Relaxed structures from a DFT study of Co(iPr-amd)2 adsorbed on Co/Si-terminated CoSi(100) precovered with 2.6 CH3 per nm²

They can include metastable forms and reference structures, such as a clean host or a free molecule. Learned potentials proposed many of the starting structures, and made any amorphous part.

A slab (C20Co65H46N4Si64), relaxed in rev-vdW-DF2 with the first 64 atoms held:
199
Lattice="12.4992 0 0 0 12.4992 0 0 0 25" pbc="T T F"
Co 0 2.219 6
Co 6.25 2.219 6
Co 3.125 5.344 6
Co 9.374 5.344 6
Co 0 8.469 6
Co 6.25 8.469 6
Co 3.125 11.594 6
Co 9.374 11.594 6
Si 0.983 0 6.055
Si 7.232 0 6.055
Si 4.107 3.125 6.055
Si 10.357 3.125 6.055
Si 0.983 6.25 6.055
Si 7.232 6.25 6.055
Si 4.107 9.374 6.055
Si 10.357 9.374 6.055
Si 4.687 0.58 6.874
Si 10.937 0.58 6.874
Co 2.468 1.562 6.929
Co 8.718 1.562 6.929
Si 1.562 3.704 6.874
Si 7.812 3.704 6.874
Co 5.593 4.687 6.929
Co 11.842 4.687 6.929
Si 4.687 6.829 6.874
Si 10.937 6.829 6.874
Co 2.468 7.812 6.929
Co 8.718 7.812 6.929
Si 1.562 9.954 6.874
Si 7.812 9.954 6.874
Co 5.593 10.937 6.929
Co 11.842 10.937 6.929
Co 4.687 2.468 8.21
Co 10.937 2.468 8.21
Co 1.562 5.593 8.21
Co 7.812 5.593 8.21
Co 4.687 8.718 8.21
Co 10.937 8.718 8.21
Co 1.562 11.842 8.21
Co 7.812 11.842 8.21
Si 0.58 1.562 8.264
Si 6.829 1.562 8.264
Si 3.704 4.687 8.264
Si 9.954 4.687 8.264
Si 0.58 7.812 8.264
Si 6.829 7.812 8.264
Si 3.704 10.937 8.264
Si 9.954 10.937 8.264
Co 5.344 0 9.139
Co 11.594 0 9.139
Si 3.125 0.983 9.084
Si 9.374 0.983 9.084
Co 2.219 3.125 9.139
Co 8.469 3.125 9.139
Si 0 4.107 9.084
Si 6.25 4.107 9.084
Co 5.344 6.25 9.139
Co 11.594 6.25 9.139
Si 3.125 7.232 9.084
Si 9.374 7.232 9.084
Co 2.219 9.374 9.139
Co 8.469 9.374 9.139
Si 0 10.357 9.084
Si 6.25 10.357 9.084
Co 0.021 2.231 10.414
Co 6.266 2.223 10.416
Co 3.136 5.344 10.428
Co 9.397 5.347 10.433
Co 0.001 8.456 10.432
Co 6.277 8.473 10.418
Co 3.145 11.596 10.409
Co 9.39 11.596 10.414
Si 7.229 0.002 10.486
Si 4.106 3.12 10.492
Si 10.366 3.137 10.473
Si 0.985 6.246 10.499
Si 7.241 6.249 10.489
Si 4.106 9.371 10.474
Si 10.362 9.359 10.505
Si 0.99 12.495 10.467
Si 4.709 0.562 11.305
Si 10.959 0.568 11.285
Co 2.497 1.528 11.341
Co 8.712 1.573 11.318
Si 1.595 3.701 11.312
Si 7.829 3.689 11.316
Co 5.599 4.669 11.304
Co 11.848 4.706 11.346
Si 4.691 6.806 11.303
Co 8.739 7.784 11.34
Si 1.563 9.918 11.31
Si 7.827 9.936 11.304
Co 5.611 10.894 11.344
Co 11.853 10.894 11.349
Si 10.944 6.808 11.366
Co 2.474 7.768 11.354
Co 4.723 8.709 12.539
Co 1.585 11.852 12.537
Co 4.728 2.484 12.591
Co 10.967 2.5 12.571
Co 1.593 5.619 12.626
Co 7.871 5.587 12.598
Co 10.96 8.689 12.643
Co 7.84 11.841 12.574
Si 0.582 1.53 12.738
Si 9.973 4.628 12.814
Si 0.543 7.748 12.838
Si 6.84 7.825 12.805
Si 3.676 10.934 12.762
Si 9.965 10.908 12.783
Si 6.852 1.534 12.855
Si 3.714 4.675 12.9
Si 9.474 0.907 13.378
Co 2.195 3.055 13.418
Si 0.091 4 13.432
Si 6.318 4.054 13.402
Co 5.37 6.189 13.43
Co 2.211 9.315 13.412
Co 8.469 9.316 13.441
Co 5.344 12.438 13.399
Co 11.583 12.469 13.404
Si 3.239 0.914 13.569
Co 8.49 3.009 13.592
Si 3.243 7.196 13.558
Si 9.389 7.166 13.558
Si 0.11 10.333 13.584
Si 6.335 10.295 13.553
Co 11.558 6.052 13.728
H 2.336 9.173 15.148
H 2.207 2.684 15.238
C 2.786 8.096 15.214
C 5.704 11.033 15.235
C 12.181 11.295 15.237
H 5.301 12.118 15.179
H 11.804 12.392 15.151
C 2.619 1.614 15.268
H 5.323 6.675 15.295
H 8.23 9.405 15.32
H 1.578 5.213 15.426
N 8.899 3.393 15.509
Co 9.405 5.593 15.502
H 8.719 0.579 15.562
H 6.871 7.508 15.628
H 1.81 1.016 15.713
N 11.427 5.969 15.711
H 0.101 8.551 15.719
H 4.873 10.463 15.678
H 2.061 7.55 15.819
H 3.711 8.259 15.779
H 9.916 9.879 15.772
H 0.641 11.404 15.767
H 10.653 2.378 15.882
H 11.442 10.832 15.899
H 6.542 11.113 15.943
H 3.48 1.676 15.952
H 6.753 1.861 16.007
C 7.683 3.792 16.063
C 6.046 6.97 16.106
H 5.606 3.185 16.197
N 7.643 5.096 16.187
C 8.944 9.585 16.174
C 11.089 7.204 16.3
C 9.662 2.431 16.368
H 11.942 4.071 16.355
N 9.793 7.253 16.409
C 9.133 0.988 16.498
C 6.606 2.831 16.494
C 1.266 5.185 16.477
C 12.243 5.095 16.636
C 12.104 8.232 16.651
H 8.515 10.43 16.737
H 9.966 0.335 16.803
H 5.652 5.02 16.816
H 5.484 7.66 16.756
H 1.722 4.298 16.947
C 6.499 5.725 16.852
H 1.67 6.066 16.998
C 9.023 8.334 17.042
H 8.006 7.939 17.123
H 11.668 9.116 17.12
H 8.348 0.91 17.266
H 0.381 7.829 17.316
H 6.6 2.692 17.589
C 9.793 2.983 17.789
H 9.923 4.068 17.765
C 11.931 5.336 18.128
H 10.646 2.528 18.313
H 10.872 5.546 18.32
C 6.814 5.928 18.342
H 8.887 2.768 18.379
H 0.018 6.179 18.522
H 7.733 6.506 18.497
C 9.465 8.637 18.484
H 10.362 9.265 18.543
H 12.216 4.448 18.709
H 6.954 4.953 18.833
H 5.982 6.447 18.842
H 9.661 7.707 19.038
H 8.652 9.175 18.995

A slab (C20Co65H46N4Si64, net moment 1.7 μB), relaxed in rev-vdW-DF2 with the first 64 atoms held:
199
Lattice="12.4992 0 0 0 12.4992 0 0 0 25" pbc="T T F"
Co 0 2.219 6
Co 6.25 2.219 6
Co 3.125 5.344 6
Co 9.374 5.344 6
Co 0 8.469 6
Co 6.25 8.469 6
Co 3.125 11.594 6
Co 9.374 11.594 6
Si 0.983 0 6.055
Si 7.232 0 6.055
Si 4.107 3.125 6.055
Si 10.357 3.125 6.055
Si 0.983 6.25 6.055
Si 7.232 6.25 6.055
Si 4.107 9.374 6.055
Si 10.357 9.374 6.055
Si 4.687 0.58 6.874
Si 10.937 0.58 6.874
Co 2.468 1.562 6.929
Co 8.718 1.562 6.929
Si 1.562 3.704 6.874
Si 7.812 3.704 6.874
Co 5.593 4.687 6.929
Co 11.842 4.687 6.929
Si 4.687 6.829 6.874
Si 10.937 6.829 6.874
Co 2.468 7.812 6.929
Co 8.718 7.812 6.929
Si 1.562 9.954 6.874
Si 7.812 9.954 6.874
Co 5.593 10.937 6.929
Co 11.842 10.937 6.929
Co 4.687 2.468 8.21
Co 10.937 2.468 8.21
Co 1.562 5.593 8.21
Co 7.812 5.593 8.21
Co 4.687 8.718 8.21
Co 10.937 8.718 8.21
Co 1.562 11.842 8.21
Co 7.812 11.842 8.21
Si 0.58 1.562 8.264
Si 6.829 1.562 8.264
Si 3.704 4.687 8.264
Si 9.954 4.687 8.264
Si 0.58 7.812 8.264
Si 6.829 7.812 8.264
Si 3.704 10.937 8.264
Si 9.954 10.937 8.264
Co 5.344 0 9.139
Co 11.594 0 9.139
Si 3.125 0.983 9.084
Si 9.374 0.983 9.084
Co 2.219 3.125 9.139
Co 8.469 3.125 9.139
Si 0 4.107 9.084
Si 6.25 4.107 9.084
Co 5.344 6.25 9.139
Co 11.594 6.25 9.139
Si 3.125 7.232 9.084
Si 9.374 7.232 9.084
Co 2.219 9.374 9.139
Co 8.469 9.374 9.139
Si 0 10.357 9.084
Si 6.25 10.357 9.084
Co 0.021 2.22 10.413
Co 6.266 2.224 10.417
Co 9.396 5.342 10.436
Co 3.136 5.35 10.425
Co 0.016 8.464 10.425
Co 6.27 8.475 10.43
Co 3.144 11.597 10.414
Co 9.392 11.597 10.412
Si 7.23 0.011 10.492
Si 4.106 3.116 10.494
Si 10.366 3.12 10.469
Si 0.984 6.254 10.49
Si 7.238 6.26 10.485
Si 4.11 9.375 10.483
Si 10.37 9.36 10.491
Si 0.988 12.491 10.472
Si 4.713 0.559 11.311
Si 10.949 0.555 11.298
Co 8.703 1.591 11.336
Si 1.594 3.686 11.306
Si 7.819 3.7 11.308
Co 5.589 4.675 11.294
Co 11.85 4.688 11.336
Si 4.689 6.821 11.306
Co 2.465 7.808 11.329
Co 8.744 7.789 11.318
Si 1.57 9.921 11.322
Si 7.826 9.944 11.296
Co 2.495 1.52 11.35
Si 10.962 6.801 11.359
Co 5.615 10.893 11.35
Co 11.857 10.888 11.356
Co 1.579 11.826 12.545
Co 4.726 2.481 12.6
Co 10.96 2.468 12.573
Co 1.587 5.605 12.595
Co 7.829 5.58 12.588
Co 4.729 8.729 12.583
Co 10.999 8.695 12.608
Co 7.844 11.856 12.578
Si 0.574 1.505 12.755
Si 9.997 4.597 12.766
Si 6.851 7.821 12.842
Si 3.685 10.918 12.773
Si 9.959 10.926 12.767
Si 6.862 1.549 12.893
Si 3.709 4.659 12.88
Si 0.594 7.756 12.924
Si 9.44 0.938 13.433
Co 2.193 3.049 13.423
Si 0.088 3.976 13.421
Si 6.278 4.076 13.398
Co 5.324 6.206 13.428
Co 8.484 9.34 13.406
Co 5.346 12.432 13.405
Co 11.562 12.45 13.429
Si 3.197 7.184 13.451
Si 9.431 7.254 13.497
Co 2.253 9.272 13.541
Si 3.234 0.895 13.572
Co 8.453 3.087 13.633
Si 0.121 10.294 13.593
Si 6.367 10.304 13.577
Co 11.622 6.04 13.694
Co 9.272 5.377 14.783
C 2.59 1.61 15.25
H 2.211 2.698 15.224
H 1.355 5.377 15.237
C 11.96 11.063 15.241
H 5.353 12.144 15.189
H 11.492 12.119 15.195
C 5.817 11.084 15.256
H 5.606 7.006 15.355
H 8.968 9.203 15.473
C 2.414 9.725 15.481
N 8.567 3.551 15.551
N 12.04 6.262 15.601
H 2.512 10.815 15.617
H 1.753 1.034 15.672
H 11.167 10.447 15.685
H 8.859 0.785 15.845
H 10.477 2.836 15.84
H 5.056 10.5 15.792
H 6.704 1.676 15.877
H 3.321 9.238 15.872
H 0.298 11.187 15.943
H 6.713 11.228 15.877
H 3.431 1.647 15.959
C 7.283 3.748 16.14
C 0.793 5.657 16.139
H 1.552 9.381 16.073
H 4.814 4.734 16.22
N 9.838 6.666 16.166
H 5.372 2.772 16.307
H 12.368 3.682 16.284
N 6.918 4.973 16.295
H 7.877 7.137 16.265
C 9.539 2.807 16.42
C 5.343 6.803 16.419
C 11.138 6.804 16.436
C 6.434 2.546 16.486
H 1.991 7.46 16.483
H 4.301 7.104 16.566
C 8.856 8.987 16.564
C 9.236 1.331 16.725
C 5.577 5.334 16.764
C 8.772 7.475 16.802
C 0.473 4.367 16.898
H 7.92 9.459 16.898
H 10.168 0.84 17.047
H 2.717 5.914 16.97
C 1.782 6.493 16.954
H 5.98 7.465 17.026
H 9.69 9.491 17.074
H 1.406 3.848 17.172
H 12.497 8.156 17.423
H 8.503 1.217 17.537
H 6.541 2.281 17.55
H 10.02 4.591 17.582
C 9.736 3.545 17.748
C 11.604 7.567 17.658
H 12.418 4.58 17.826
H 1.489 6.652 18
H 10.837 8.248 18.023
H 10.518 3.05 18.343
H 8.805 3.53 18.34
C 5.395 5.098 18.269
C 8.518 7.126 18.275
H 8.393 6.042 18.384
H 5.473 4.035 18.533
H 11.849 6.878 18.482
H 4.404 5.455 18.589
H 7.587 7.612 18.607
H 6.155 5.651 18.84
H 9.315 7.456 18.953

A slab (C20Co65H46N4Si64), relaxed in rev-vdW-DF2 with the first 64 atoms held:
199
Lattice="12.4992 0 0 0 12.4992 0 0 0 25" pbc="T T F"
Co 0 2.219 6
Co 6.25 2.219 6
Co 3.125 5.344 6
Co 9.374 5.344 6
Co 0 8.469 6
Co 6.25 8.469 6
Co 3.125 11.594 6
Co 9.374 11.594 6
Si 0.983 0 6.055
Si 7.232 0 6.055
Si 4.107 3.125 6.055
Si 10.357 3.125 6.055
Si 0.983 6.25 6.055
Si 7.232 6.25 6.055
Si 4.107 9.374 6.055
Si 10.357 9.374 6.055
Si 4.687 0.58 6.874
Si 10.937 0.58 6.874
Co 2.468 1.562 6.929
Co 8.718 1.562 6.929
Si 1.562 3.704 6.874
Si 7.812 3.704 6.874
Co 5.593 4.687 6.929
Co 11.842 4.687 6.929
Si 4.687 6.829 6.874
Si 10.937 6.829 6.874
Co 2.468 7.812 6.929
Co 8.718 7.812 6.929
Si 1.562 9.954 6.874
Si 7.812 9.954 6.874
Co 5.593 10.937 6.929
Co 11.842 10.937 6.929
Co 4.687 2.468 8.21
Co 10.937 2.468 8.21
Co 1.562 5.593 8.21
Co 7.812 5.593 8.21
Co 4.687 8.718 8.21
Co 10.937 8.718 8.21
Co 1.562 11.842 8.21
Co 7.812 11.842 8.21
Si 0.58 1.562 8.264
Si 6.829 1.562 8.264
Si 3.704 4.687 8.264
Si 9.954 4.687 8.264
Si 0.58 7.812 8.264
Si 6.829 7.812 8.264
Si 3.704 10.937 8.264
Si 9.954 10.937 8.264
Co 5.344 0 9.139
Co 11.594 0 9.139
Si 3.125 0.983 9.084
Si 9.374 0.983 9.084
Co 2.219 3.125 9.139
Co 8.469 3.125 9.139
Si 0 4.107 9.084
Si 6.25 4.107 9.084
Co 5.344 6.25 9.139
Co 11.594 6.25 9.139
Si 3.125 7.232 9.084
Si 9.374 7.232 9.084
Co 2.219 9.374 9.139
Co 8.469 9.374 9.139
Si 0 10.357 9.084
Si 6.25 10.357 9.084
Co 0.018 2.228 10.42
Co 6.27 2.219 10.416
Co 3.134 5.341 10.427
Co 9.396 5.344 10.43
Co 0.002 8.458 10.426
Co 6.277 8.476 10.417
Co 3.141 11.595 10.418
Co 9.394 11.603 10.413
Si 0.992 0 10.474
Si 7.234 0.004 10.492
Si 4.104 3.116 10.489
Si 10.364 3.134 10.477
Si 0.986 6.242 10.498
Si 7.239 6.25 10.484
Si 4.109 9.373 10.473
Si 10.359 9.362 10.497
Si 4.711 0.562 11.306
Si 10.959 0.565 11.304
Co 8.715 1.571 11.339
Si 1.591 3.693 11.319
Si 7.828 3.687 11.315
Co 5.597 4.665 11.29
Co 11.847 4.7 11.349
Si 4.688 6.806 11.296
Co 8.735 7.784 11.336
Si 1.568 9.926 11.305
Si 7.831 9.943 11.3
Co 5.618 10.898 11.345
Co 11.844 10.927 11.314
Co 2.492 1.524 11.35
Si 10.939 6.803 11.359
Co 2.471 7.771 11.353
Co 4.721 8.714 12.538
Co 4.73 2.484 12.584
Co 10.961 2.474 12.579
Co 1.591 5.611 12.627
Co 7.867 5.591 12.587
Co 10.951 8.683 12.628
Co 7.863 11.845 12.584
Co 1.59 11.858 12.568
Si 0.568 1.501 12.762
Si 9.97 4.629 12.812
Si 0.548 7.727 12.815
Si 6.84 7.827 12.805
Si 3.684 10.927 12.76
Si 9.995 10.91 12.822
Si 6.855 1.535 12.862
Si 3.71 4.672 12.903
Si 9.489 0.908 13.425
Co 2.184 3.048 13.429
Si 0.078 3.995 13.442
Si 6.308 4.066 13.39
Co 5.364 6.195 13.407
Co 2.187 9.318 13.427
Co 8.478 9.327 13.426
Si 0.081 10.285 13.436
Co 5.349 12.437 13.404
Co 11.625 12.359 13.549
Si 3.249 0.922 13.576
Co 8.476 3.028 13.601
Si 3.246 7.193 13.555
Si 9.374 7.17 13.561
Si 6.347 10.297 13.554
Co 11.557 6.069 13.708
H 2.226 2.714 15.238
C 2.84 8.116 15.215
H 2.378 9.184 15.172
C 5.715 11.032 15.236
H 5.327 12.124 15.184
C 2.676 1.656 15.272
H 5.486 6.985 15.323
H 8.378 9.581 15.279
H 1.556 5.248 15.442
N 8.807 3.537 15.511
Co 9.419 5.758 15.544
C 11.944 12.451 15.533
H 8.551 0.722 15.637
H 0.322 8.474 15.593
N 11.438 6.083 15.686
H 6.995 7.803 15.731
H 3.793 8.288 15.727
H 10.065 10.1 15.705
H 4.877 10.473 15.675
H 1.91 1.05 15.772
H 11.97 1.014 15.828
H 0.409 11.991 15.804
H 3.568 1.765 15.908
H 10.494 2.439 15.948
H 2.16 7.561 15.863
H 6.552 11.1 15.947
H 6.544 2.156 15.981
C 7.614 4.014 16.065
C 9.099 9.795 16.121
H 11.153 11.944 16.106
H 5.497 3.563 16.19
N 7.652 5.314 16.202
C 6.152 7.263 16.176
C 11.156 7.359 16.231
C 9.505 2.568 16.418
H 11.879 4.184 16.38
N 9.869 7.438 16.4
C 6.467 3.128 16.48
C 1.237 5.245 16.492
C 12.194 8.391 16.492
C 8.88 1.172 16.588
C 12.213 5.203 16.64
H 11.769 9.38 16.686
H 8.656 10.65 16.656
H 5.577 7.942 16.824
H 5.691 5.345 16.931
C 6.574 6.005 16.915
H 9.639 0.512 17.031
H 1.666 4.354 16.98
H 1.659 6.124 17.002
C 9.18 8.576 17.031
H 8.153 8.232 17.189
H 8.017 1.189 17.269
H 0.348 8.118 17.336
H 6.45 2.973 17.574
C 9.665 3.159 17.82
H 9.857 4.234 17.764
C 11.892 5.495 18.119
H 10.833 5.712 18.297
H 10.494 2.673 18.356
H 8.751 3.014 18.419
C 6.984 6.204 18.382
C 9.726 8.91 18.428
H 10.684 9.444 18.404
H 12.478 6.352 18.484
H 7.955 6.706 18.474
H 12.173 4.626 18.731
H 7.072 5.227 18.883
H 6.226 6.796 18.916
H 8.999 9.552 18.947
H 9.858 7.994 19.025

A slab (C20Co65H46N4Si64, net moment 1.4 μB), relaxed in rev-vdW-DF2 with the first 64 atoms held:
199
Lattice="12.4992 0 0 0 12.4992 0 0 0 25" pbc="T T F"
Co 0 2.219 6
Co 6.25 2.219 6
Co 3.125 5.344 6
Co 9.374 5.344 6
Co 0 8.469 6
Co 6.25 8.469 6
Co 3.125 11.594 6
Co 9.374 11.594 6
Si 0.983 0 6.055
Si 7.232 0 6.055
Si 4.107 3.125 6.055
Si 10.357 3.125 6.055
Si 0.983 6.25 6.055
Si 7.232 6.25 6.055
Si 4.107 9.374 6.055
Si 10.357 9.374 6.055
Si 4.687 0.58 6.874
Si 10.937 0.58 6.874
Co 2.468 1.562 6.929
Co 8.718 1.562 6.929
Si 1.562 3.704 6.874
Si 7.812 3.704 6.874
Co 5.593 4.687 6.929
Co 11.842 4.687 6.929
Si 4.687 6.829 6.874
Si 10.937 6.829 6.874
Co 2.468 7.812 6.929
Co 8.718 7.812 6.929
Si 1.562 9.954 6.874
Si 7.812 9.954 6.874
Co 5.593 10.937 6.929
Co 11.842 10.937 6.929
Co 4.687 2.468 8.21
Co 10.937 2.468 8.21
Co 1.562 5.593 8.21
Co 7.812 5.593 8.21
Co 4.687 8.718 8.21
Co 10.937 8.718 8.21
Co 1.562 11.842 8.21
Co 7.812 11.842 8.21
Si 0.58 1.562 8.264
Si 6.829 1.562 8.264
Si 3.704 4.687 8.264
Si 9.954 4.687 8.264
Si 0.58 7.812 8.264
Si 6.829 7.812 8.264
Si 3.704 10.937 8.264
Si 9.954 10.937 8.264
Co 5.344 0 9.139
Co 11.594 0 9.139
Si 3.125 0.983 9.084
Si 9.374 0.983 9.084
Co 2.219 3.125 9.139
Co 8.469 3.125 9.139
Si 0 4.107 9.084
Si 6.25 4.107 9.084
Co 5.344 6.25 9.139
Co 11.594 6.25 9.139
Si 3.125 7.232 9.084
Si 9.374 7.232 9.084
Co 2.219 9.374 9.139
Co 8.469 9.374 9.139
Si 0 10.357 9.084
Si 6.25 10.357 9.084
Co 0.024 2.212 10.432
Co 6.253 2.219 10.408
Co 3.144 5.339 10.421
Co 9.387 5.359 10.417
Co 0.011 8.48 10.435
Co 6.275 8.467 10.409
Co 3.139 11.6 10.429
Co 9.4 11.604 10.416
Si 4.107 3.124 10.508
Si 10.357 3.131 10.458
Si 0.984 6.244 10.483
Si 7.236 6.246 10.483
Si 4.117 9.377 10.483
Si 10.357 9.381 10.524
Si 0.984 12.482 10.514
Si 7.239 12.488 10.469
Si 4.699 0.567 11.299
Si 10.964 0.55 11.335
Co 8.722 1.552 11.295
Si 1.595 3.695 11.33
Si 7.797 3.68 11.315
Co 5.583 4.663 11.346
Co 11.851 4.667 11.275
Si 4.724 6.804 11.302
Si 10.929 6.823 11.308
Co 2.49 7.775 11.292
Si 1.571 9.934 11.313
Si 7.825 9.931 11.307
Co 5.609 10.911 11.319
Co 2.47 1.564 11.351
Co 8.739 7.78 11.358
Co 11.839 10.93 11.381
Co 4.724 2.457 12.628
Co 10.947 2.501 12.554
Co 1.624 5.595 12.598
Co 7.822 5.561 12.559
Co 4.771 8.73 12.574
Co 10.965 8.707 12.645
Co 1.596 11.788 12.636
Co 7.866 11.843 12.558
Si 6.841 1.519 12.774
Si 0.55 1.556 12.756
Si 9.944 4.707 12.834
Si 6.856 7.729 12.796
Si 0.595 7.821 12.819
Si 3.729 4.586 12.925
Si 3.746 10.891 12.871
Si 10.018 10.909 12.929
Si 9.44 0.906 13.4
Co 8.477 3.006 13.444
Si 0.032 4.089 13.392
Co 11.633 6.19 13.362
Si 3.26 7.15 13.372
Co 2.28 9.252 13.394
Co 8.488 9.287 13.409
Co 5.348 12.425 13.412
Si 3.196 0.862 13.458
Co 5.339 6.14 13.532
Si 6.37 10.299 13.542
Co 2.146 3.018 13.645
Si 6.329 4.057 13.61
Si 0.09 10.272 13.627
Co 11.634 12.453 13.639
Si 9.481 7.145 13.717
Co 1.326 0.901 14.829
H 8.34 9.332 15.13
H 8.281 3.07 15.196
C 7.272 9.796 15.199
H 5.378 0.466 15.258
C 7.198 3.469 15.251
H 0.334 8.156 15.345
H 10.089 2.279 15.415
H 2.605 9.163 15.4
H 2.233 5.584 15.479
C 5.337 6.426 15.522
N 0.099 10.171 15.513
C 9.235 6.795 15.598
N 11.949 12.425 15.596
H 11.788 2.571 15.725
H 6.644 2.659 15.742
N 1.971 2.839 15.671
H 9.549 5.765 15.834
H 5.01 7.447 15.779
H 6.703 9.05 15.772
H 7.465 10.701 15.79
H 9.174 12.456 15.842
H 0.339 4.08 15.859
H 7.3 4.343 15.911
H 6.364 6.286 15.893
H 8.188 6.925 15.907
H 4.684 5.715 16.048
C 0.554 8.9 16.131
N 2.867 0.862 16.19
C 10.875 2.158 16.165
H 9.857 7.496 16.175
C 12.428 11.294 16.207
H 3.474 11.418 16.19
C 5.278 0.035 16.289
C 2.067 8.872 16.339
H 5.785 11.565 16.332
C 2.96 2.154 16.369
C 1.263 3.899 16.44
H 4.549 3.563 16.455
C 1.953 5.259 16.491
C 11.088 0.712 16.558
H 2.412 7.864 16.604
C 3.811 12.346 16.685
C 9.754 12.491 16.779
H 5.828 0.729 16.943
H 1.238 5.99 16.9
H 10.599 2.748 17.054
C 4.022 2.882 17.142
H 2.845 5.272 17.131
H 2.415 9.57 17.115
H 9.89 11.453 17.124
H 12.164 7.35 17.35
H 11.213 8.841 17.306
C 12.238 8.447 17.355
H 9.155 0.532 17.53
H 11.612 0.741 17.523
H 4.75 2.205 17.594
C 0.26 11.334 17.681
H 0.478 2.408 17.836
C 0.843 3.444 17.844
H 3.593 3.497 17.942
H 1 10.578 17.938
H 0.679 12.314 17.936
H 0.033 4.09 18.217
C 3.716 12.141 18.204
H 0.18 8.741 18.317
H 11.873 11.162 18.311
H 4.32 11.267 18.495
H 2.684 11.969 18.53
H 1.668 3.509 18.57
H 4.103 0.513 18.751
